Computed values

At the HSE06 level, oxygen-vacancy–nitrogen complex near the interface of an amorphous ZrO₂ film on amorphous SiO₂ (in the amorphous ZrO₂, 1.2 Å away from interface 1) (remark: one site in one model; shallow levels aren't counted; the defect moves or rebonds away from this site; includes a wider rearrangement of the stack; a more oxidized form may be more stable) shows a stable charge state at the a-ZrO₂ VBM of 5 e and a stable charge state at the CBM of amorphous ZrO₂ of -1 e.